First-principles data

crystal	symmetry	case	functional	remark	result
missing O atom near the interface of an Al2O3 film on Al0.25Ga0.75N(0001)	-	0.8 Å into the amorphous Al2O3 from interface 1, the Ga face, (0001), of Al0.25Ga0.75N against Al2O3, at a site bonded to 2 Al + 1 Ga, Fermi level at the VBM of Al0.25Ga0.75N, against O2 molecules	HSE06	one site in one model; a nearby site is lower; a lower state of another sort isn't counted; a lower structure may be missing; not checked against measurements	formation energy (q = +2) 0.52 eV
β-Si3N4(0001) with 6.0 NH2 and 6.0 NH per nm²	-	Zr atom (in C9H17N2Zr; bonded to 2 N and 5 C, and to N of the surface) of the adsorbed product of the step N-H* + ZrCp(NMe2)3 → N-Zr(C5H5)(NMe2)2* + HNMe2, coverage 0.67 per nm²	r2SCAN on r2SCAN+rVV10 geometries	the product may have lower forms	Bader atomic charge q(Zr) in the electronic ground state 2.30 e; Bader charge of Zr with the core hole (hole charge included) 2.18 e; Bader electrons gained by the adsorbate upon core-hole creation (overestimates the charge transfer) 0.28
wurtzite AlN containing 33.3 at.% lutetium relative to total cations	-	(0001) film at +3% biaxial strain, one quasi-random Al32Lu16N48 cell, lowest unconstrained path found for polarization reversal in 48 formula units	LDA	not checked against measurements	polarization reversal barrier 43.9 meV per formula unit
dissociative attachment of a free electron to ZrCl4 (gas phase, products ZrCl3⁻ and Cl)	-	-	CCSD(T)//ωB97X-D3(BJ)	not checked against measurements; a ground state's spin is unsure	thermodynamic threshold (T = 0 K) 3.43 eV
the aqueous cleavage of the Si-H bond of Si(SiH3)2F-H (a cluster model of silicon) by water	-	3 further explicit waters, in pure water, associative path	PBE0-D3(BJ)/SMD//B3LYP-D4	this method missed its lab check	ΔG(separated reactants → reactant complex) at 25 °C 19.1 kJ/mol; ΔG(INT) vs. separated reactants (adduct, 25 °C) 63.0 kJ/mol; Gibbs free energy of TS2 (Si–H bond cleavage with H transfer) relative to the separated reactants at 25 °C 64.2 kJ/mol; G_rel of the product complex (25 °C, reference: infinitely separated reactants) -57.6 kJ/mol
dissociation of adsorbed CH3CH2CH3 into adsorbed CH3CH2CH2 and H on the Al/Ni-terminated NiAl(110) surface	-	-	harmonic transition-state theory on RPBE//rev-vdW-DF2	the reactant is unbound in this method, so this means little	log10 of the forward rate constant in s⁻¹ at 200 °C -4.5; log10 of the forward rate constant in s⁻¹ at 300 °C -1.6; log10 of the forward rate constant in s⁻¹ at 400 °C 0.4
reaction 1/2 [NiCl2]2(g) + Si3H8(g) → NiSi2(s) + SiCl2(g) + 4 H2(g)	-	-	ωB97M(2) with measured sublimation enthalpies and rev-vdW-DF2's formation energy of the solid	the same calculation in ωB97M-V missed its lab check	reaction enthalpy at 298 K -2.16 eV
interstitial H at the interfaces of Si3N4 on both polar surfaces of GaN	-	5.4 Å into the GaN from interface 2, the N face, (000-1), of GaN against Si3N4, bonded to 1 Ga + 1 N at charge +1, bonded to 3 Ga at charge -1	TASK	one site in one model; a metastable level in HSE06; the H stays a proton, with its electrons on the stack's own atoms; the same calculation in HSE06 missed its lab check	E(0/-1) − EV, with EV of GaN 1.30 eV
4H-SiC	P63mc	In on Si's site, in its lowest form at each charge	DD-r2SCAN	not checked against measurements	ε(0/−) − Ev 0.63 eV; pressure derivative of the (0/-1) level position above the valence-band maximum 2 meV/GPa; pressure dependence of the (0/-1) level depth below EC, d(EC − ET)/dP 1 meV/GPa
gaseous Ti(OH)4	-	name: tetrahydroxotitanium	ωB97X-D3(BJ)	-	center–ligand internuclear distance R(Ti–O) 1.804 angstrom; θ_min(O–Ti–O) 109 °; max. bond angle O-Ti-O 110 °
RhSi	Pnma	0.2 at.% excess Rh	r2SCAN + dilute-defect thermodynamics	this method missed its lab check on diffusion in compounds	apparent activation energy of b-axis diffusion at 300 °C, Si vacancy mechanism, formation plus migration 1.43 eV; apparent activation energy for b-axis diffusion at 300 °C, Rh interstitial mechanism, formation plus migration 2.59 eV; apparent activation energy for b-axis diffusion at 300 °C, Si interstitial mechanism, formation plus migration 5.02 eV
amorphous SiO2 film surface with an areal OH density of 4.1/nm²	-	tricarbonyl(trimethylenemethane)ruthenium adsorbed on a full inhibitor layer of (tert-butyl)(dimethylamino)dimethylsilane (bound by SiMe2(tBu)(NMe2) + H* → SiC6H15* + C2H7N; 2.1 per nm²), less one molecule per cell,, 1.45 nm² cell, gas at 10 Pa	transition-state theory on rev-vdW-DF2//r2SCAN+rVV10	not checked against measurements; one patch of a glass that a learned potential made; the slab has a lower form; with estimated vibrations	base-10 logarithm of the equilibrium fractional coverage of the intact adsorbate at 250 °C, without reactions -9.1
amorphous InGaZnO4	-	Zn atom (bonded to 3 O; to 4 O without the defect; 3.80 Å from the defect) at an O vacancy holding two H (charge 0; as two H on metals; the missing O was bonded to 1 In, 1 Ga and 1 Zn; nearest metals Ga at 1.9 Å, Zn at 2.3 Å, In at 2.5 Å, Ga at 2.8 Å and Ga at 3.1 Å)	r²SCAN	such values missed their lab check; a learned potential made the glass; includes a lasting rearrangement of the glass	nuclear quadrupole coupling constant C_Q of ⁶⁷Zn 55.6 MHz; quadrupole asymmetry parameter η 0.43
hexafluoroacetylacetone (enol) adsorbed on hydroxylated monoclinic ZrO2(-111), with 4.5 bridging OH per nm²	-	coverage 0.75 per nm², intact	RPBE-D3//r2SCAN+rVV10	not checked against measurements; at best metastable, as a reacted form is lower in r2SCAN+rVV10; a bond of the surface opens	E_slab+ads − E_slab − E_ads,free -0.93 eV
nitrogen substituting for oxygen in amorphous indium gallium oxide with In:Ga = 1:2	-	mean over sites	HSE06	a learned potential made the glass; not checked against measurements, and a related check on crystals missed; a single hole may be bound too weakly	effective Hubbard correlation energy U of the defect -0.20 eV
Ge(111), with one H on each top Ge atom	-	etch step (*Ge)SiHF2 + HF(g) → *GeH + SiHF3(g) (HF breaking the last Si-Ge back bond), 1.25 nm² cell	RPBE//r2SCAN+rVV10	r2SCAN+rVV10 missed its lab check on barriers	Ea (from the adsorbed state) 1.41 eV; saddle-point energy relative to the separated-reactant asymptote 1.40 eV; backward activation energy Ea,b (adsorbed products as reference) 2.58 eV
splitting of the Si–O linkage of Si(NH2)(OH)2-OSiH3 (a molecular model of silicon oxynitride) by the HF2⁻ anion in aqueous media	-	3 further explicit waters, etchant at 1 mol/L, associative path	r2SCAN-D4/SMD//B3LYP-D4	this method missed its lab check	ΔG(separated reactants → reactant complex) at 25 °C -2.5 kJ/mol; G_rel of the 1st TS (forming Si–F bond, 25 °C, zero at separated reactants) 28.8 kJ/mol; Gibbs energy change from the separated reactants to the first intermediate (adduct) at 25 °C -34.5 kJ/mol; G_rel(TS2) at 25 °C (Si–F bond making, isolated reactants = 0) 16.5 kJ/mol; ΔG of the second intermediate vs. separated reactants (adduct, 25 °C) -28.3 kJ/mol; free energy at 25 °C of the third activated complex (cleavage of the Si-O bond) with the separated reactants taken as zero 21.8 kJ/mol
gaseous SiOBr	-	name: bromooxosilicon	ωB97M-V without VV10//ωB97X-D3(BJ)	-	total dipole moment 3.04 D
Cl/Si(100)-(2×1) with Cl-Si-Si-Cl dimers	-	etch step (*Si)2(*SiCl)Si• + CH2F2(g) → (*Si)2(*SiCl)SiF + CH2F(g) (the dangling bond taking F from CH2F2), 1.18 nm² cell	transition-state theory on r2SCAN+rVV10	this method missed its lab check on barriers; semilocal DFT tends to lower or remove radicals' barriers	base-10 logarithm of the reaction rate in s⁻¹ per unoccupied site, starting from the gaseous reactant at 1 Torr and 25 °C -5.5; base-10 logarithm of the reaction rate in s⁻¹ per unoccupied site, starting from the gaseous reactant at 1 Torr and 250 °C -1.7; base-10 logarithm of the reaction rate in s⁻¹ per unoccupied site, starting from the gaseous reactant at 1 Torr and 600 °C 0.5; log₁₀[k(25 °C)/s⁻¹] for reaction from the adsorbed complex 1.7; log₁₀[k(250 °C)/s⁻¹] for reaction from the adsorbed complex 6.5
zinc-blende GaSb	F-43m	Ge on Ga's site	HSE06	this method missed its lab check	highest stable charge q 1 e; lower limit of the stable charge states 0.00 e
gaseous ZrHF2⁺	-	singlet, cation of: difluorohydridozirconium	ωB97X-D3(BJ)	-	ω_harm (mode 1 of 6, numbered by increasing wavenumber) 170 cm⁻¹; ω_harm (mode 2 of 6, numbered by increasing wavenumber) 366 cm⁻¹; ω_harm (mode 3 of 6, numbered by increasing wavenumber) 532 cm⁻¹; ω_harm (mode 4 of 6, numbered by increasing wavenumber) 772 cm⁻¹; ω_harm (mode 5 of 6, numbered by increasing wavenumber) 776 cm⁻¹; ω_harm (mode 6 of 6, numbered by increasing wavenumber) 1886 cm⁻¹
oxidation of the Si-Si bond in the silicon cluster model SiH(SiH3)2-SiH3 by aqueous H2O2/HF	-	3 further explicit waters, etchant at 1 mol/L, its parts already together, multistep oxidation	LC-ωPBE-D3(BJ)/SMD//B3LYP-D4	this method missed its lab check	ΔG(separated reactants → reactant complex) at 25 °C 29.5 kJ/mol; ΔG‡(TS1) relative to separated reactants (Si–O formation + 4 H transfers, 25 °C) 107.7 kJ/mol; free energy ΔG_int at 25 °C of the reaction intermediate prior to bond scission relative to the free reactants 104.7 kJ/mol; Gibbs free energy of TS2 (Si–O bond formation, Si–Si and O–O bond cleavage, 2 H transfers) relative to the separated reactants at 25 °C 141.6 kJ/mol; G_rel of the product complex (25 °C, reference: infinitely separated reactants) -448.6 kJ/mol
clean tungsten (110) surface	-	reaction Hf(NMe2)4 → C8H23HfN4* + H* (by C-H scission; Hf(NMe2)4 = tetrakis(dimethylamido)hafnium) at a full inhibitor layer of butanethiol (bound by BuSH → C4H9* + S* + ½ H2; 2.7 per nm²), 1.48 nm² cell, gas at 10 Pa	transition-state theory on rev-vdW-DF2//r2SCAN+rVV10	not checked against measurements; with estimated vibrations	Arrhenius activation energy of the reaction from the adsorbed state at 250 °C 0.64 eV; log10 of the surface reaction rate constant relative to the adsorbed state, k in s⁻¹, T = 250 °C 2.4; log10 of the reverse rate constant in s⁻¹ at 250 °C 9.5; base-10 logarithm of the reactive sticking coefficient, 250 °C -10.4
hydroxylated β-Ga2O3(010) (5.8 terminal + 5.8 bridging OH per nm²) with adsorbed H2	-	coverage 0.73 per nm², intact	r2SCAN+rVV10	not checked against measurements	E_slab+ads − E_slab − E_ads,free -0.12 eV
rutile MgF2	P42/mnm, tetragonal	P atom occupying a Mg lattice site (P_Mg)	DD-RSH-CAM	-	highest stable charge q 3 e; lower limit of the stable charge states -3 e
wurtzite AlN with Gd on 16.7% of the cation sites	-	(0001) film at +3% biaxial strain, one quasi-random Al40Gd8N48 cell, uniform polarization reversal through the layered hexagonal structure	LDA	the same calculation in r2SCAN+rVV10 missed its lab check; real films switch at far lower fields	intrinsic coercive field from the maximum slope of the switching path, forward 21.2 MV/cm; intrinsic Ec from the steepest slope of the path (backward) 21.1 MV/cm
Ga + Pb system (two neutral atoms in free space)	-	lowest electronic state found, relative to the separate atoms	scalar-relativistic MP2	not checked against measurements	energy relative to the separated atoms at R = 0.8 Å 556.1 eV; energy relative to the separated atoms at R = 0.9 Å 343.7 eV; energy relative to the separated atoms at R = 1 Å 214.0 eV
Pca2₁ ZrO2 with 6.25% Y on cation sites, compensated by vacancies on 1.56% of O sites	-	clamped to the polar phase's (001) plane at +3% biaxial strain, in its own lowest orientation, one quasi-random Zr30Y2O63 cell	r2SCAN+rVV10	not checked against measurements	calculated band-gap energy (counting any defect levels) 3.80 eV
Cl at a subsurface interstitial site of Pt(111)	-	2.1 Cl atoms/nm², most stable site 2.15 to 4.3 Å deep	rev-vdW-DF2	this method missed its lab check on pure metals; a host atom moved far off its site	energy of absorption per Cl atom from HCl gas, releasing ½ H2 gas (negative for exothermic uptake) 4.38 eV; energy referenced to chlorine adsorbed on the surface 4.98 eV
indium-doped zinc blende Ga0.75Sc0.25N, 16.7 at.% on the cation sublattice	-	stress-free, one quasi-random Ga28Sc12In8N48 cell	LDA	not checked against measurements	energy above the wurtzite phase 41.2 meV per formula unit
gaseous dichlorobis(cyclopentadienyl)hafnium (HfCp2Cl2)	-	C atom (bonded to H, 2 C and Hf; one of 10 alike), isolated molecule	HSE06 ΔSCF on r2SCAN+rVV10 geometries	its lab check passed, but lacked some of these elements	C 1s BE (vs. E_vac, one-point calibration to experiment) 290.62 eV; C 1s CLS relative to C coordinated to 4 H in an isolated CH4 molecule -0.22 eV
first transition state in the aqueous cleavage of the Si-Si bond of Si(SiH3)(OH)2-SiH3 (a cluster model of silicon) by HF with H3O⁺	-	3 further explicit waters, etchant at 1 mol/L, its parts already together, associative path; at this point: Si-F forms and H transfer	ωB97M-V/SMD//B3LYP-D4	-	Si-Si WBO (bond to leaving group) 0.87; IAO net charge q(Si) of the central atom 1.12 e; IAO-derived partial atomic charge on the Si being displaced 0.25 e; Wiberg index of the developing Si···F bond 0.22